DFT results

GaIn2Sb3Se9, atomically thin sheet by PBEsol -> mean distance to the nearest neighbour 2.699 Å, height between the outermost atoms 6.497 Å, lattice constant a 6.830 Å, mean distance from the Se site to its first shell of neighbours 2.803 Å